First-principles data

Crystal	Symmetry	Functional	Result
LiTiTe2	P-3m1	r2SCAN meta-GGA	elastic constant (C11) 79.0 GPa; elastic constant (C12) 27.3 GPa; elastic constant (C13) 21.7 GPa; elastic constant (C33) 62.6 GPa; elastic constant (C44) 28.3 GPa; elastic constant (C14) 1.2 GPa
Sc2RuGeSi	C2/m	r2SCAN meta-GGA	elastic constant (C46) -2.3 GPa
Bi₃SeTe₂	P-3m1	r²SCAN+rVV10	elastic constant (C11) 75.3 GPa; elastic constant (C12) 22.5 GPa; elastic constant (C13) 22.6 GPa; elastic constant (C33) 36.1 GPa; elastic constant (C44) 22.8 GPa; elastic constant (C14) 12.2 GPa
C₂TaZr	R-3m	r2SCAN meta-GGA	elastic constant (C11) 552 GPa; elastic constant (C12) 138 GPa; elastic constant (C13) 160 GPa; elastic constant (C33) 535 GPa; elastic constant (C44) 226 GPa; elastic constant (C14) 28.3 GPa
Cl₆Cs₃Rb₂Tl	C2/m	r²SCAN+rVV10	elastic constant (C11) 41.4 GPa; elastic constant (C12) 6.0 GPa; elastic constant (C13) 7.6 GPa; elastic constant (C22) 27.5 GPa; elastic constant (C23) 20.9 GPa; elastic constant (C33) 26.4 GPa
Bi₂NiPt	P-3m1	r2SCAN meta-GGA	elastic constant (C11) 148 GPa; elastic constant (C12) 85.0 GPa; elastic constant (C13) 84.6 GPa; elastic constant (C33) 176 GPa; elastic constant (C44) 41.7 GPa; elastic constant (C14) 9.7 GPa
Nb₂O₁₃Se₄	Pc	r2SCAN meta-GGA	elastic constant (C44) 23.9 GPa; elastic constant (C55) 26.1 GPa; elastic constant (C66) 14.3 GPa; elastic constant (C15) 14.9 GPa; elastic constant (C25) -6.1 GPa; elastic constant (C35) -21.5 GPa
Ca₂MgO₃	Immm	r2SCAN meta-GGA	elastic constant (C11) 250 GPa; elastic constant (C12) 66.2 GPa; elastic constant (C13) 64.3 GPa; elastic constant (C22) 235 GPa; elastic constant (C23) 69.3 GPa; elastic constant (C33) 258 GPa
Cr₁₁NiS₁₆	P-1	r2SCAN meta-GGA	elastic constant (C44) 48.2 GPa; elastic constant (C55) 41.4 GPa; elastic constant (C66) 60.5 GPa; elastic constant (C14) 0.8 GPa; elastic constant (C15) -1.2 GPa; elastic constant (C16) -6.2 GPa
GeSnTe₂Zr₂	P-4m2	r2SCAN meta-GGA	elastic constant (C11) 161 GPa; elastic constant (C12) 64.8 GPa; elastic constant (C13) 57.1 GPa; elastic constant (C33) 142 GPa; elastic constant (C44) 62.1 GPa; elastic constant (C66) 84.3 GPa
VAsO4	P21/c	r2SCAN meta-GGA	elastic constant (C44) 25.1 GPa; elastic constant (C55) 45.4 GPa; elastic constant (C66) 49.5 GPa; elastic constant (C15) 16.3 GPa; elastic constant (C25) -3.3 GPa; elastic constant (C35) -11.1 GPa
C15H9BrN2O	P-1	r²SCAN+rVV10	elastic constant (C45) 5.5 GPa; elastic constant (C46) 4.4 GPa; elastic constant (C56) 4.6 GPa